{"formula": "the reaction Co(tmeda)Cl* → CoCl* + tmeda* on Co/Si-terminated CoSi2(110)", "case": "tmeda: tetramethylethylenediamine", "xc": "r2SCAN+rVV10//rev-vdW-DF2", "remark": "the same calculation in rev-vdW-DF2 missed its lab check; DFT didn't follow the whole path", "E_a from the adsorbed reactant [eV]": 0.74}